Task: estimate the result of a mean-field microkinetic model on rev-vdW-DF2 (worse than guessing on published processes) for an AB-type thermal ALD process for Mo on Mo(111) (A = Mo((CH<sub>3</sub>)<sub>3</sub>CN)2(N(CH<sub>3</sub>)<sub>2</sub>)2, B = H<sub>2</sub>O) (doses: 10 Pa for 2 s then 100 Pa for 10 s, with 5 s purges) (remark: this model missed its lab check; the model has no sink for the precursor's carbon, so any that stays limits growth; no sign that the precursor is stable; saturation is unsure, as dense layers rebuild the surface; rests on which adsorbates are assumed to crowd each other; the precursor may go on decomposing, so the real window may end far lower; the film may be impure).
Answer: highest temperature of the ALD window, scanned from 50 to 400 °C 400 °C